{"compound": "beryllium cadmium zinc selenide (BeCd2ZnSe4)", "space_group": "Pm", "system": "(100)-plane biaxial strain: +0.75%", "method": "PBE+D3", "computed direct band gap [eV]": 0.948}
{"compound": "SnHfS4", "space_group": "P-3m1", "system": "on the lattice of SnPtS4", "method": "AM05", "computed direct band gap [eV]": 1.338}
{"compound": "CuPt-type copper gallium sulfide", "method": "PW91", "computed direct band gap [eV]": 0.243, "observed": "CuGaS2 (chalcopyrite, I-42d): band gap 2.5 eV (298 K, direct)"}
{"compound": "H4MgCdO4", "system": "nanosheet, biaxially strained in plane by +1%", "method": "r2SCAN", "computed direct band gap [eV]": 3.335}